Simulation summary

Formula  Symmetry  System  experiment  Method  Remark  Result
AlP  #166  (0001) surface plane, d_slab = 19.7 Å  -  GGA-PBEsol  -  surface energy 1.54 J/m^2
In3GaTe4  P-1  Cd substituting for In (site 1 of 2), 1 in 12  -  r²SCAN  -  unit cell dimension a 4.355 angstrom; b 7.487 angstrom; c lattice constant 7.520 angstrom; average nearest-neighbor distance at the 6-coordinate dopant site 3.055 angstrom; ΔV_atom/V_atom -0.528 %
Cd₄SeS₂Te  #6  -  -  r²SCAN  -  average volume per atom 28.5 Å3/atom
Zr₂HfN₃  #164  -  -  rev-vdW-DF2  -  density of states within about 0.2 eV of the Fermi energy 0.309 states/eV per atom
NbTi₂Hf₂C₂N₃  #44  -  -  SevenNet-0 (machine-learned potential)  -  polycrystalline transverse sound velocity 3.763 km/s; Debye temperature from elastic constants 561.7 K
15R-ZnS  #160  (112̄0) surface plane, d_slab = 3.8 Å  ZnS (cubic, F-43m): electron affinity = 3.9 eV (298 K)  GGA-PBEsol  -  electron affinity χ 3.18 eV
tetragonal spinel Cr₂NiO₄  -  Sb-on-Ni substitution, sublattice concentration 1/4  -  DFT-LDA  doubtful: it includes the strain energy of another functional's geometry  substitution energy 1.67 eV
SnPbI₆  #146  sheet, layer count 1  -  r2SCAN+rVV10  -  E_vac − E_VBM 6.41 eV
rock-salt RbBr  Fm-3m  S substituting for Br, 25% S  -  SCAN  -  M_tot per cell 1 Bohr magnetons; largest single-site spin moment (m_max) 0.479 Bohr magnetons
3R-InCuO₂  -  -  -  PBE0+D3(BJ)-ATM  -  calculated maximum bandgap in the neighbourhood of the Fermi energy 2.261 eV; calculated energy gap between occupied and unoccupied states 2.261 eV
CuPt-ordered Ga₀.₅Al₀.₅As  -  (112̄0) surface plane, d_slab = 6.1 Å  -  PET-OMat-S (machine-learned potential)  -  surface energy 0.67 J/m^2
SnAu₄KGe  #46  -  -  GGA-PBE  -  density 10.21 g cm⁻³; average nearest-neighbour interatomic distance 2.819 angstrom; unit cell dimension a 8.203 angstrom; b 9.006 angstrom; c lattice constant 8.966 angstrom; mean bond length at the Sn site for 8-fold coordination 2.943 angstrom